DFT results

| Formula | Space group | Theory | Crystallographic density Dx [g/cm³] | ΔE vs. competing phases [meV atom⁻¹] | E_coh [eV/atom] | D(EF) [per eV per atom] |
|---|---|---|---|---|---|---|
| rhombohedral MgTi₃N₄ | R-3m, No. 166 | r2SCAN | 4.84 | 6 | 6.13 | 0.28 |